Computed values

- MgTiGeO$_5$ [Amm2, #38]: DFT (PBEsol) lowest optical phonon at the zone centre (negative if imaginary) 114.4 cm⁻¹
- niobium iron antimonide half-Heusler, +2.25% shear strain between [001] and [110]: DFT (PBEsol) lowest optical phonon at the zone centre (negative if imaginary) 210.0 cm⁻¹
- zinc-blende AlP [F-43m], -3% uniaxial strain along [110]: DFT (PBEsol) lowest optical phonon at the zone centre (negative if imaginary) 439.3 cm⁻¹, mean electronic relative permittivity 8.314, long-wavelength refractive index (mean over directions) 2.883; vs observed: unstrained AlP (cubic, F-43m): electronic permittivity = 7.4; unstrained AlP (zincblende, F-43m): refractive index = 3 (at 500 nm)
- Ni$_5$Ge$_2$Al$_3$ [P4/mmm, #123]: PET-OMat-S (machine-learned potential) lowest optical phonon at the zone centre (negative if imaginary) 56.59 cm⁻¹
- CuAu-ordered copper indium diselenide: r2SCAN meta-GGA lowest optical phonon at the zone centre (negative if imaginary) 52.14 cm⁻¹
- WS2 [P63/mmc], +2.4% biaxial strain in the (0001) plane: optB86b-vdW lowest optical phonon at the zone centre (negative if imaginary) 24.39 cm⁻¹
- ordered Hg$_{0.25}$Mg$_{0.75}$S$_{0.75}$Se$_{0.25}$ [P3m1, #156]: PET-OMat-S (machine-learned potential) lowest optical phonon at the zone centre (negative if imaginary) 30.98 cm⁻¹
- potassium hexafluorotitanate (K$_2$TiF$_6$) [P$\bar{3}$m1, #164], +4.5% shear strain between [11-20] and [1-100]: r2SCAN meta-GGA lowest optical phonon at the zone centre (negative if imaginary) 56.32 cm⁻¹, mean electronic relative permittivity 2.243, long-wavelength refractive index (mean over directions) 1.498; vs observed: unstrained K2TiF6 (P-3m1): refractive index = 1.475 (at 589 nm)
- Zn$_2$Sn$_2$C$_3$ [R3m, #160]: SevenNet-l3i5 (machine-learned potential) lowest optical phonon at the zone centre (negative if imaginary) -35.59 cm⁻¹
- ordered Sc$_{0.75}$Al$_{0.25}$N [Cmmm, #65]: PET-MAD-S 1.6 (machine-learned potential) lowest optical phonon at the zone centre (negative if imaginary) 185.9 cm⁻¹
- hafnium germanate (HfGeO$_4$) [P$\bar{4}$2$_1$m, #113]: MACE-MPA-0 (machine-learned potential) lowest optical phonon at the zone centre (negative if imaginary) 104.6 cm⁻¹
- SrSnHfZrO$_6$ [R3m, #160]: MACE-MPA-0 (machine-learned potential) lowest optical phonon at the zone centre (negative if imaginary) -114.5 cm⁻¹
- Hf$_2$Ru$_2$VN$_5$ [I4/mmm, #139]: PET-OMat-S (machine-learned potential) lowest optical phonon at the zone centre (negative if imaginary) -183.4 cm⁻¹
- MgZnO2 [P3m1], -3% biaxial strain in the (10-10) plane: r2SCAN meta-GGA lowest optical phonon at the zone centre (negative if imaginary) 83.29 cm⁻¹, mean electronic relative permittivity 3.691, long-wavelength refractive index (mean over directions) 1.921
- ordered Sn$_{0.1}$Si$_{0.4}$Ge$_{0.5}$ [R3m, #160]: PET-OMat-S (machine-learned potential) lowest optical phonon at the zone centre (negative if imaginary) 40.20 cm⁻¹
- Ti$_4$CN$_3$ [P4/mmm, #123]: PET-OMAD-S (machine-learned potential) lowest optical phonon at the zone centre (negative if imaginary) 190.5 cm⁻¹